{"formula": "Ti3S5Se", "sg": "R3", "xc": "optB88-vdW", "density of states within about 0.2 eV of the Fermi level [states/eV per atom]": 0.169}
{"formula": "Ta5V", "sg": "P4/mmm, #123", "xc": "rev-vdW-DF2", "density of states within about 0.2 eV of the Fermi level [states/eV per atom]": 1.477}
{"formula": "FeRh2In", "sg": "Fm-3m, #225", "xc": "r²SCAN", "density of states within about 0.2 eV of the Fermi level [states/eV per atom]": 0.912, "mean Fermi velocity [10⁵ m/s]": 2.081, "spin polarisation near the Fermi level [%]": -62.21, "largest spin moment on one atom [μB]": 3.499}
{"formula": "CoGaGe", "sg": "F-43m", "xc": "OFR2", "density of states within about 0.2 eV of the Fermi level [states/eV per atom]": 0.645, "mean Fermi velocity [10⁵ m/s]": 5.887}
{"formula": "TaVGa2", "sg": "Amm2", "case": "+0.8% biaxial strain in the (001) plane", "xc": "r²SCAN", "density of states within about 0.2 eV of the Fermi level [states/eV per atom]": 0.324, "mean Fermi velocity [10⁵ m/s]": 3.509}
{"formula": "Sc2AgGa3", "sg": "Pmm2", "case": "at 12 GPa", "xc": "vdW-DF3-opt1", "density of states within about 0.2 eV of the Fermi level [states/eV per atom]": 0.544}
{"formula": "FeB-type hafnium monosilicide", "case": "pressurized to 7.5 GPa", "xc": "r2SCAN+SOC", "density of states within about 0.2 eV of the Fermi level [states/eV per atom]": 0.180}
{"formula": "α-VIr", "sg": "Cmmm", "xc": "LDA", "density of states within about 0.2 eV of the Fermi level [states/eV per atom]": 0.667, "mean Fermi velocity [10⁵ m/s]": 2.903}
{"formula": "Sc2Ni2Ge", "sg": "Immm, #71", "case": "(010)-plane biaxial strain: +2%", "xc": "AM05", "density of states within about 0.2 eV of the Fermi level [states/eV per atom]": 0.769}
{"formula": "Ta2Mo2CN", "sg": "Imm2, #44", "xc": "GGA-PBEsol", "density of states within about 0.2 eV of the Fermi level [states/eV per atom]": 0.457, "shear modulus (Hill average) [GPa]": 160.2, "Young's modulus (Hill average) [GPa]": 404.7, "Drude plasma energy (mean over directions) [eV]": 4.241, "resistivity times mean free path, ρλ (mean over directions) [10⁻¹⁶ Ω m²]": 12.13, "Poisson's ratio (Hill average)": 0.264}
{"formula": "La2AgAuIn2Ga4", "sg": "C2, #5", "case": "(001)-plane biaxial strain: +0.8%", "xc": "vdW-DF-C09", "density of states within about 0.2 eV of the Fermi level [states/eV per atom]": 0.308}
{"formula": "orthorhombic nickel monogermanide", "case": "-3% (001) biaxial strain, out-of-plane dimension fixed", "xc": "WC", "density of states within about 0.2 eV of the Fermi level [states/eV per atom]": 0.321, "energy relative to the unstrained cell [meV/atom]": 30.20, "mean in-plane stress, positive in tension [GPa]": -13.09}
{"formula": "FeGa", "sg": "Cmcm", "xc": "r2SCAN+rVV10", "remark": "not the ground state", "density of states within about 0.2 eV of the Fermi level [states/eV per atom]": 0.428, "mean Fermi velocity [10⁵ m/s]": 4.839, "spin polarisation near the Fermi level [%]": -39.13, "largest spin moment on one atom [μB]": 2.529}
{"formula": "KAg2", "sg": "Imma", "xc": "GGA-PBEsol", "density of states within about 0.2 eV of the Fermi level [states/eV per atom]": 0.334, "shear modulus (Hill average) [GPa]": 12.12, "Young's modulus (Hill average) [GPa]": 32.42, "Poisson's ratio (Hill average)": 0.337, "longitudinal speed of sound in a polycrystal [km/s]": 2.990, "transverse speed of sound in a polycrystal [km/s]": 1.482}
{"formula": "Hf2TaSe4Te2", "sg": "P3m1, #156", "case": "uniaxial strain ε = +0.5% along [1-100]", "xc": "HSEsol+SOC", "density of states within about 0.2 eV of the Fermi level [states/eV per atom]": 0.306}
{"formula": "Ti2VSi2Ge", "sg": "Cmmm, #65", "xc": "HSE", "density of states within about 0.2 eV of the Fermi level [states/eV per atom]": 0.399}
{"formula": "LaNi2P2", "sg": "I4/mmm", "case": "at 7.5 GPa", "xc": "SCAN", "density of states within about 0.2 eV of the Fermi level [states/eV per atom]": 0.343}
{"formula": "CuHfN2", "sg": "I41/amd", "xc": "HSE", "density of states within about 0.2 eV of the Fermi level [states/eV per atom]": 0.229}
{"formula": "Ba2WO4", "sg": "I4/mmm", "xc": "GGA-PBEsol", "density of states within about 0.2 eV of the Fermi level [states/eV per atom]": 0.362, "shear modulus (Hill average) [GPa]": 62.26, "Young's modulus (Hill average) [GPa]": 162.7, "elastic constant C11 [GPa]": 296.1, "elastic constant C12 [GPa]": 81.74, "elastic constant C13 [GPa]": 78.64}
{"formula": "ScMo5", "sg": "C2/m", "case": "+1.5% biaxial strain in the (001) plane, other dimensions held", "xc": "HSE", "density of states within about 0.2 eV of the Fermi level [states/eV per atom]": 0.561, "energy relative to the unstrained cell [meV/atom]": 11.44, "mean in-plane stress, positive in tension [GPa]": 7.316}
{"formula": "AgAu5Sn2", "sg": "I4/mmm, #139", "xc": "GGA-PBEsol", "density of states within about 0.2 eV of the Fermi level [states/eV per atom]": 0.352}
{"formula": "Ru2Al3", "sg": "I4/mmm, #139", "case": "-4.5% (110) biaxial strain, out-of-plane dimension fixed", "xc": "AM05", "density of states within about 0.2 eV of the Fermi level [states/eV per atom]": 0.244, "energy relative to the unstrained cell [meV/atom]": 92.19, "mean in-plane stress, positive in tension [GPa]": -27.48}
{"formula": "MgLaPdAg", "sg": "R3m, #160", "xc": "HSE", "density of states within about 0.2 eV of the Fermi level [states/eV per atom]": 0.451, "mean Fermi velocity [10⁵ m/s]": 6.019}
{"formula": "SrAuZn2Ga", "sg": "Imm2", "case": "on the lattice of SrCuZn2Ga", "xc": "HSE", "density of states within about 0.2 eV of the Fermi level [states/eV per atom]": 0.403}